Relaxed structures from a DFT study of HCN adsorbed on Ir(111) precovered with 3.9 N per nm²

They can include metastable forms and reference structures, such as a clean host or a free molecule. Learned potentials proposed many of the starting structures, and made any amorphous part.

A slab (CHIr96N5), relaxed in rev-vdW-DF2 with the first 64 atoms held:
103
Lattice="10.9144 0 0 -5.4572 9.4522 0 0 0 27.5" pbc="T T F"
Ir 1.364 0.788 6
Ir 4.093 0.788 6
Ir 6.822 0.788 6
Ir 9.55 0.788 6
Ir 0 3.151 6
Ir 2.729 3.151 6
Ir 5.457 3.151 6
Ir 8.186 3.151 6
Ir -1.364 5.514 6
Ir 1.364 5.514 6
Ir 4.093 5.514 6
Ir 6.822 5.514 6
Ir -2.729 7.877 6
Ir 0 7.877 6
Ir 2.729 7.877 6
Ir 5.457 7.877 6
Ir 0 0 8.228
Ir 2.729 0 8.228
Ir 5.457 0 8.228
Ir 8.186 0 8.228
Ir -1.364 2.363 8.228
Ir 1.364 2.363 8.228
Ir 4.093 2.363 8.228
Ir 6.822 2.363 8.228
Ir -2.729 4.726 8.228
Ir 0 4.726 8.228
Ir 2.729 4.726 8.228
Ir 5.457 4.726 8.228
Ir -4.093 7.089 8.228
Ir -1.364 7.089 8.228
Ir 1.364 7.089 8.228
Ir 4.093 7.089 8.228
Ir 0 1.575 10.456
Ir 2.729 1.575 10.456
Ir 5.457 1.575 10.456
Ir 8.186 1.575 10.456
Ir -1.364 3.938 10.456
Ir 1.364 3.938 10.456
Ir 4.093 3.938 10.456
Ir 6.822 3.938 10.456
Ir -2.729 6.301 10.456
Ir 0 6.301 10.456
Ir 2.729 6.301 10.456
Ir 5.457 6.301 10.456
Ir -4.093 8.665 10.456
Ir -1.364 8.665 10.456
Ir 1.364 8.665 10.456
Ir 4.093 8.665 10.456
Ir 1.364 0.788 12.684
Ir 4.093 0.788 12.684
Ir 6.822 0.788 12.684
Ir 9.55 0.788 12.684
Ir 0 3.151 12.684
Ir 2.729 3.151 12.684
Ir 5.457 3.151 12.684
Ir 8.186 3.151 12.684
Ir -1.364 5.514 12.684
Ir 1.364 5.514 12.684
Ir 4.093 5.514 12.684
Ir 6.822 5.514 12.684
Ir -2.729 7.877 12.684
Ir 0 7.877 12.684
Ir 2.729 7.877 12.684
Ir 5.457 7.877 12.684
Ir 5.454 9.448 14.849
Ir 8.19 0.004 14.925
Ir 9.543 2.345 14.89
Ir 1.373 2.361 14.912
Ir 4.095 2.363 14.895
Ir 6.827 2.352 14.906
Ir 0.005 4.732 14.897
Ir 2.736 4.729 14.852
Ir 5.457 4.717 14.888
Ir 8.189 4.717 14.916
Ir -4.084 7.096 14.891
Ir -1.357 7.093 14.86
Ir 1.363 7.093 14.914
Ir 4.101 7.082 14.922
Ir -2.72 9.435 14.92
Ir 0.004 9.444 14.871
Ir 2.747 1.57 17.054
Ir 5.452 1.623 17.125
Ir -1.306 3.905 17.051
Ir 0 6.264 17.146
Ir 5.505 6.272 17.063
Ir -4.081 8.65 17.135
Ir 0.026 1.624 17.151
Ir 8.212 1.626 17.171
Ir 1.336 3.92 17.156
Ir 4.148 3.922 17.158
Ir 6.816 3.956 17.202
Ir -2.777 6.27 17.16
Ir 2.733 6.343 17.152
Ir 4.059 8.628 17.157
Ir -1.397 8.683 17.238
Ir 1.43 8.657 17.163
N -0.003 0.011 18.256
N 5.565 0.063 18.28
N 2.745 4.718 18.257
N -1.374 6.974 18.3
N 7.931 2.207 19.084
C 7.277 3.281 19.102
H 6.958 3.813 20.012

A slab (CHIr96N5), relaxed in rev-vdW-DF2 with the first 64 atoms held:
103
Lattice="10.9144 0 0 -5.4572 9.4522 0 0 0 27.5" pbc="T T F"
Ir 1.364 0.788 6
Ir 4.093 0.788 6
Ir 6.822 0.788 6
Ir 9.55 0.788 6
Ir 0 3.151 6
Ir 2.729 3.151 6
Ir 5.457 3.151 6
Ir 8.186 3.151 6
Ir -1.364 5.514 6
Ir 1.364 5.514 6
Ir 4.093 5.514 6
Ir 6.822 5.514 6
Ir -2.729 7.877 6
Ir 0 7.877 6
Ir 2.729 7.877 6
Ir 5.457 7.877 6
Ir 0 0 8.228
Ir 2.729 0 8.228
Ir 5.457 0 8.228
Ir 8.186 0 8.228
Ir -1.364 2.363 8.228
Ir 1.364 2.363 8.228
Ir 4.093 2.363 8.228
Ir 6.822 2.363 8.228
Ir -2.729 4.726 8.228
Ir 0 4.726 8.228
Ir 2.729 4.726 8.228
Ir 5.457 4.726 8.228
Ir -4.093 7.089 8.228
Ir -1.364 7.089 8.228
Ir 1.364 7.089 8.228
Ir 4.093 7.089 8.228
Ir 0 1.575 10.456
Ir 2.729 1.575 10.456
Ir 5.457 1.575 10.456
Ir 8.186 1.575 10.456
Ir -1.364 3.938 10.456
Ir 1.364 3.938 10.456
Ir 4.093 3.938 10.456
Ir 6.822 3.938 10.456
Ir -2.729 6.301 10.456
Ir 0 6.301 10.456
Ir 2.729 6.301 10.456
Ir 5.457 6.301 10.456
Ir -4.093 8.665 10.456
Ir -1.364 8.665 10.456
Ir 1.364 8.665 10.456
Ir 4.093 8.665 10.456
Ir 1.364 0.788 12.684
Ir 4.093 0.788 12.684
Ir 6.822 0.788 12.684
Ir 9.55 0.788 12.684
Ir 0 3.151 12.684
Ir 2.729 3.151 12.684
Ir 5.457 3.151 12.684
Ir 8.186 3.151 12.684
Ir -1.364 5.514 12.684
Ir 1.364 5.514 12.684
Ir 4.093 5.514 12.684
Ir 6.822 5.514 12.684
Ir -2.729 7.877 12.684
Ir 0 7.877 12.684
Ir 2.729 7.877 12.684
Ir 5.457 7.877 12.684
Ir 2.73 0.002 14.843
Ir -1.359 2.366 14.844
Ir 5.456 4.724 14.843
Ir 1.365 7.083 14.844
Ir 0.01 0.009 14.895
Ir 1.367 2.362 14.921
Ir 4.103 2.357 14.925
Ir 6.83 2.369 14.895
Ir 0.021 4.714 14.937
Ir 2.73 4.725 14.921
Ir 8.185 4.716 14.894
Ir -4.082 7.083 14.925
Ir -1.356 7.095 14.894
Ir 4.09 7.076 14.895
Ir -0.001 9.442 14.895
Ir 2.74 9.446 14.928
Ir 5.51 1.545 17.071
Ir -0.004 1.554 17.123
Ir 6.831 3.934 17.135
Ir -1.385 3.988 17.15
Ir -2.681 6.274 17.071
Ir -0.053 6.295 17.15
Ir 2.745 6.315 17.123
Ir 4.148 8.633 17.073
Ir -1.356 8.658 17.135
Ir 2.743 1.605 17.154
Ir 8.142 1.552 17.167
Ir 1.407 3.914 17.225
Ir 4.075 3.911 17.154
Ir 5.455 6.349 17.167
Ir -4.135 8.643 17.167
Ir 1.362 8.714 17.167
N -1.36 2.368 18.261
N 5.462 4.728 18.272
N 1.362 7.083 18.261
N -2.728 9.447 18.272
N 1.346 3.949 19.177
C 1.296 3.977 20.333
H 1.249 4.004 21.404

A slab (CHIr96N5), relaxed in rev-vdW-DF2 with the first 64 atoms held:
103
Lattice="10.9144 0 0 -5.4572 9.4522 0 0 0 27.5" pbc="T T F"
Ir 1.364 0.788 6
Ir 4.093 0.788 6
Ir 6.822 0.788 6
Ir 9.55 0.788 6
Ir 0 3.151 6
Ir 2.729 3.151 6
Ir 5.457 3.151 6
Ir 8.186 3.151 6
Ir -1.364 5.514 6
Ir 1.364 5.514 6
Ir 4.093 5.514 6
Ir 6.822 5.514 6
Ir -2.729 7.877 6
Ir 0 7.877 6
Ir 2.729 7.877 6
Ir 5.457 7.877 6
Ir 0 0 8.228
Ir 2.729 0 8.228
Ir 5.457 0 8.228
Ir 8.186 0 8.228
Ir -1.364 2.363 8.228
Ir 1.364 2.363 8.228
Ir 4.093 2.363 8.228
Ir 6.822 2.363 8.228
Ir -2.729 4.726 8.228
Ir 0 4.726 8.228
Ir 2.729 4.726 8.228
Ir 5.457 4.726 8.228
Ir -4.093 7.089 8.228
Ir -1.364 7.089 8.228
Ir 1.364 7.089 8.228
Ir 4.093 7.089 8.228
Ir 0 1.575 10.456
Ir 2.729 1.575 10.456
Ir 5.457 1.575 10.456
Ir 8.186 1.575 10.456
Ir -1.364 3.938 10.456
Ir 1.364 3.938 10.456
Ir 4.093 3.938 10.456
Ir 6.822 3.938 10.456
Ir -2.729 6.301 10.456
Ir 0 6.301 10.456
Ir 2.729 6.301 10.456
Ir 5.457 6.301 10.456
Ir -4.093 8.665 10.456
Ir -1.364 8.665 10.456
Ir 1.364 8.665 10.456
Ir 4.093 8.665 10.456
Ir 1.364 0.788 12.684
Ir 4.093 0.788 12.684
Ir 6.822 0.788 12.684
Ir 9.55 0.788 12.684
Ir 0 3.151 12.684
Ir 2.729 3.151 12.684
Ir 5.457 3.151 12.684
Ir 8.186 3.151 12.684
Ir -1.364 5.514 12.684
Ir 1.364 5.514 12.684
Ir 4.093 5.514 12.684
Ir 6.822 5.514 12.684
Ir -2.729 7.877 12.684
Ir 0 7.877 12.684
Ir 2.729 7.877 12.684
Ir 5.457 7.877 12.684
Ir 1.365 2.369 14.848
Ir 5.466 0 14.915
Ir 10.897 -0.001 14.925
Ir 4.093 2.355 14.876
Ir 6.815 2.351 14.908
Ir 9.553 2.356 14.896
Ir -2.722 4.73 14.88
Ir -0.004 4.729 14.918
Ir 5.466 4.726 14.897
Ir -4.092 7.088 14.895
Ir -1.36 7.089 14.853
Ir 1.373 7.094 14.922
Ir 4.088 7.089 14.858
Ir -2.73 9.448 14.906
Ir 2.727 9.445 14.856
Ir 2.752 4.711 14.954
Ir 2.723 1.531 17.137
Ir -0.027 1.573 17.13
Ir 5.393 1.581 17.148
Ir -1.415 3.919 17.066
Ir -2.767 6.274 17.149
Ir 5.498 6.319 17.142
Ir -4.095 8.653 17.051
Ir 1.335 8.693 17.143
Ir 8.186 1.641 17.159
Ir 4.105 3.923 17.18
Ir 1.354 3.998 17.166
Ir 6.86 3.966 17.17
Ir 0.039 6.291 17.159
Ir 2.702 6.252 17.173
Ir -1.362 8.716 17.154
Ir 4.123 8.688 17.233
N 8.084 0.08 18.304
N 1.352 2.369 18.254
N 4.093 6.99 18.314
N -1.378 7.095 18.254
N 4.919 2.681 18.808
C 5.65 3.785 18.795
H 5.663 4.465 19.66

A slab (CHIr96N5), relaxed in rev-vdW-DF2 with the first 64 atoms held:
103
Lattice="10.9144 0 0 -5.4572 9.4522 0 0 0 27.5" pbc="T T F"
Ir 1.364 0.788 6
Ir 4.093 0.788 6
Ir 6.822 0.788 6
Ir 9.55 0.788 6
Ir 0 3.151 6
Ir 2.729 3.151 6
Ir 5.457 3.151 6
Ir 8.186 3.151 6
Ir -1.364 5.514 6
Ir 1.364 5.514 6
Ir 4.093 5.514 6
Ir 6.822 5.514 6
Ir -2.729 7.877 6
Ir 0 7.877 6
Ir 2.729 7.877 6
Ir 5.457 7.877 6
Ir 0 0 8.228
Ir 2.729 0 8.228
Ir 5.457 0 8.228
Ir 8.186 0 8.228
Ir -1.364 2.363 8.228
Ir 1.364 2.363 8.228
Ir 4.093 2.363 8.228
Ir 6.822 2.363 8.228
Ir -2.729 4.726 8.228
Ir 0 4.726 8.228
Ir 2.729 4.726 8.228
Ir 5.457 4.726 8.228
Ir -4.093 7.089 8.228
Ir -1.364 7.089 8.228
Ir 1.364 7.089 8.228
Ir 4.093 7.089 8.228
Ir 0 1.575 10.456
Ir 2.729 1.575 10.456
Ir 5.457 1.575 10.456
Ir 8.186 1.575 10.456
Ir -1.364 3.938 10.456
Ir 1.364 3.938 10.456
Ir 4.093 3.938 10.456
Ir 6.822 3.938 10.456
Ir -2.729 6.301 10.456
Ir 0 6.301 10.456
Ir 2.729 6.301 10.456
Ir 5.457 6.301 10.456
Ir -4.093 8.665 10.456
Ir -1.364 8.665 10.456
Ir 1.364 8.665 10.456
Ir 4.093 8.665 10.456
Ir 1.364 0.788 12.684
Ir 4.093 0.788 12.684
Ir 6.822 0.788 12.684
Ir 9.55 0.788 12.684
Ir 0 3.151 12.684
Ir 2.729 3.151 12.684
Ir 5.457 3.151 12.684
Ir 8.186 3.151 12.684
Ir -1.364 5.514 12.684
Ir 1.364 5.514 12.684
Ir 4.093 5.514 12.684
Ir 6.822 5.514 12.684
Ir -2.729 7.877 12.684
Ir 0 7.877 12.684
Ir 2.729 7.877 12.684
Ir 5.457 7.877 12.684
Ir -0.001 0.004 14.847
Ir 4.094 2.366 14.848
Ir -1.362 7.089 14.84
Ir 8.199 0.01 14.891
Ir 9.54 2.344 14.9
Ir 1.382 2.363 14.923
Ir 6.819 2.365 14.905
Ir -2.721 4.718 14.908
Ir 0.003 4.731 14.902
Ir 2.737 4.719 14.862
Ir 5.452 4.704 14.916
Ir -4.088 7.096 14.897
Ir 1.367 7.085 14.901
Ir 4.106 7.079 14.927
Ir -2.73 9.448 14.917
Ir -0.002 9.442 14.914
Ir 2.743 1.545 17.139
Ir 5.494 1.521 17.126
Ir 0.016 1.635 17.146
Ir -1.322 3.911 17.056
Ir 0.012 6.303 17.148
Ir 5.499 6.269 17.069
Ir -4.089 8.663 17.137
Ir -1.359 8.671 17.146
Ir 1.42 8.686 17.075
Ir 8.155 1.594 17.191
Ir 1.309 3.948 17.162
Ir 4.134 3.97 17.235
Ir 6.862 3.981 17.192
Ir -2.773 6.287 17.17
Ir 2.718 6.362 17.159
Ir 4.048 8.639 17.155
N 10.899 0.016 18.248
N 4.122 2.262 18.288
N 2.641 4.79 18.301
N -1.375 7.079 18.275
N 7.895 2.223 19.096
C 7.323 3.343 19.1
H 7.068 3.919 20.002

A slab (CHIr96N5), relaxed in rev-vdW-DF2 with the first 64 atoms held:
103
Lattice="10.9144 0 0 -5.4572 9.4522 0 0 0 27.5" pbc="T T F"
Ir 1.364 0.788 6
Ir 4.093 0.788 6
Ir 6.822 0.788 6
Ir 9.55 0.788 6
Ir 0 3.151 6
Ir 2.729 3.151 6
Ir 5.457 3.151 6
Ir 8.186 3.151 6
Ir -1.364 5.514 6
Ir 1.364 5.514 6
Ir 4.093 5.514 6
Ir 6.822 5.514 6
Ir -2.729 7.877 6
Ir 0 7.877 6
Ir 2.729 7.877 6
Ir 5.457 7.877 6
Ir 0 0 8.228
Ir 2.729 0 8.228
Ir 5.457 0 8.228
Ir 8.186 0 8.228
Ir -1.364 2.363 8.228
Ir 1.364 2.363 8.228
Ir 4.093 2.363 8.228
Ir 6.822 2.363 8.228
Ir -2.729 4.726 8.228
Ir 0 4.726 8.228
Ir 2.729 4.726 8.228
Ir 5.457 4.726 8.228
Ir -4.093 7.089 8.228
Ir -1.364 7.089 8.228
Ir 1.364 7.089 8.228
Ir 4.093 7.089 8.228
Ir 0 1.575 10.456
Ir 2.729 1.575 10.456
Ir 5.457 1.575 10.456
Ir 8.186 1.575 10.456
Ir -1.364 3.938 10.456
Ir 1.364 3.938 10.456
Ir 4.093 3.938 10.456
Ir 6.822 3.938 10.456
Ir -2.729 6.301 10.456
Ir 0 6.301 10.456
Ir 2.729 6.301 10.456
Ir 5.457 6.301 10.456
Ir -4.093 8.665 10.456
Ir -1.364 8.665 10.456
Ir 1.364 8.665 10.456
Ir 4.093 8.665 10.456
Ir 1.364 0.788 12.684
Ir 4.093 0.788 12.684
Ir 6.822 0.788 12.684
Ir 9.55 0.788 12.684
Ir 0 3.151 12.684
Ir 2.729 3.151 12.684
Ir 5.457 3.151 12.684
Ir 8.186 3.151 12.684
Ir -1.364 5.514 12.684
Ir 1.364 5.514 12.684
Ir 4.093 5.514 12.684
Ir 6.822 5.514 12.684
Ir -2.729 7.877 12.684
Ir 0 7.877 12.684
Ir 2.729 7.877 12.684
Ir 5.457 7.877 12.684
Ir 4.093 2.358 14.846
Ir -4.087 7.089 14.842
Ir 2.726 9.447 14.844
Ir -1.351 2.356 14.923
Ir 1.375 2.369 14.899
Ir 6.822 2.35 14.894
Ir -2.717 4.736 14.889
Ir 0 4.737 14.863
Ir 2.722 4.721 14.887
Ir 5.466 4.717 14.93
Ir -1.36 7.087 14.913
Ir 1.358 7.078 14.938
Ir 4.097 7.092 14.897
Ir -2.705 9.437 14.94
Ir 0.001 9.449 14.907
Ir 5.461 9.441 14.894
Ir 0.052 1.541 17.068
Ir 5.476 1.586 17.123
Ir 1.37 3.933 17.137
Ir 6.882 3.906 17.07
Ir -2.733 6.277 17.111
Ir 2.783 6.266 17.075
Ir 1.359 8.659 17.123
Ir 4.109 8.654 17.136
Ir 2.68 1.558 17.157
Ir 8.188 1.627 17.172
Ir -1.401 3.909 17.162
Ir 4.088 3.985 17.163
Ir 5.409 6.273 17.16
Ir -1.308 8.645 17.164
Ir -4.102 8.713 17.153
Ir 0.022 6.331 17.347
N -4.088 7.088 18.242
N 4.095 2.353 18.253
N 0.002 4.548 18.341
N 2.741 9.451 18.263
N -1.087 8.231 19.138
C -0.467 7.148 19.212
H -0.203 6.597 20.125
